Simulation summary

r²SCAN predicts that an O atom (bonded to 1 Ga and 3 Zn at 1.91 to 2.07 Å) in amorphous In-Ga-Zn oxide (In:Ga:Zn = 1:3:6) (defect-free, quenched sample 2) (remark: such values missed their lab check; a learned potential made the glass) has a quadrupole coupling C_Q of ¹⁷O of -2.61 MHz and a field-gradient asymmetry η of 0.86.

r²SCAN gives aluminum at the asymmetric Σ9 (111)/(-1-15)[1-10] tilt boundary in face-centered cubic copper (one solute atom per 1.00 nm²) (remark: not checked against measurements) a free-surface segregation energy from a substitutional site in bulk Cu (negative if bound) (solute at its most stable site on either fracture surface) of -0.16 eV.

r2SCAN on r2SCAN+rVV10 geometries gives a surface Ru atom (bonded to O and 9 Ru, and to Cl of the adsorbate; 1.1 Å below the adsorbate-free surface's top heavy atom; one of 4 alike) beside reacted Si(nPr)Cl3 (split into C3H7ClSi (on O and Ru) and 2 × Cl (on Ru)) on Ru(0001), with a quarter layer of O in hcp hollows (2×2) (coverage 0.99 per nm²) (remark: other products may be lower) a Bader charge of Ru (ground state) of 0.33 e, a Bader charge of Ru (with the core hole, counting its charge) of 0.01 e and a range of the initial-state Ru 3d5/2 shifts over the like atoms (highest less lowest) of 0.11 eV.

ωB97M-V//ωB97X-D3(BJ) predicts that bond cleavage in isolated Ru(OH)2⁻ giving Ru(OH)⁻ + OH (remark: not checked against measurements; a ground state's spin is unsure) has a dissociation energy at 0 K of 4.60 eV.

ωB97M-V//ωB97X-D3(BJ) gives gaseous CH3Si(O)(CH3)OSi(CH3)2OCH3 (remark: not checked against measurements) an adiabatic ionization energy (the cation is rearranged) of 4.80 eV.

r²SCAN gives an O atom (bonded to 1 In, 2 Ga and 1 Zn; 3.05 Å from the defect) at interstitial H (charge -1; as H on metal; nearest metals Zn at 1.6 Å, Zn at 2.0 Å, Zn at 2.6 Å, Ga at 3.1 Å and Ga at 3.2 Å) in a-InGaZnO4 at a low density of 5.53 g/cm³ (remark: such values missed their lab check; a learned potential made the glass; usually not the lowest form at this charge; the sign means little, as η is near 1) a quadrupole coupling C_Q of ¹⁷O of -3.37 MHz and a field-gradient asymmetry η of 1.

ωB97M-V/SMD//B3LYP-D4 gives F⁻-induced Si-Ge bond rupture with NH4⁺ present in the Si(GeH3)(OH)2-GeH3 cluster model of SiGe in aqueous media (3 further explicit waters, etchant at 1 mol/L, its parts already together, associative path) (remark: this method missed its lab check) a Gibbs energy of the product complex relative to the separated reactants (25 °C) of -77.0 kJ/mol.

RPBE gives a trivalent silicon defect bonded to three oxygen atoms near the SiO2/Si(001) interface in model 2 (2.6 Å into the amorphous SiO2 from interface 1, total charge 0, reaction: Si-H + HF → Si-F + H2) (remark: one path at one site in one model; not checked against measurements) an energy of the initial state relative to the neutral passivated site alone and HF in the gas of 0.03 eV, an energy of the transition state relative to the neutral passivated site alone and HF in the gas of 1.78 eV, an energy of the final state relative to the neutral passivated site alone and HF in the gas of -0.93 eV and a reaction energy from separated reactants to separated products of -1.16 eV.